Crystal, Symmetry, Theory, Electron effective mass [electron masses]
La2O2Te, P-3m1, TM, 0.62
MgCd2SeSTe, Cm, WC, 0.11
LuInB2O6, R-3, HSE06 hybrid DFT, 0.55
NaScS₂, No. 160, r2SCAN meta-GGA, 0.89